Simulation summary

LaInSb2 (Cmcm) | r²SCAN | ρ_calc: 6.53 g/cm3 | E_compound − E_competing phases: 58 meV/atom | cohesive energy Ec: 3.69 eV atom⁻¹ | electronic DOS g(EF): 0.23 per eV per atom
AlCuLi (Pnma) | LDA | ρ_calc: 4.27 g/cm3 | electronic DOS g(EF): 0.25 per eV per atom
gallium oxyhydroxide (R3m) | PBEsol | ρ_calc: 4.89 g/cm3 [experimental value: GaO(OH) (orthorhombic, Pnma): density = 5.2 g/cm³]
CaCuSi (P-6m2) | r2SCAN+rVV10 | ρ_calc: 3.68 g/cm3 | E_compound − E_competing phases: 22 meV/atom | cohesive energy Ec: 4.14 eV atom⁻¹ | electronic DOS g(EF): 0.46 per eV per atom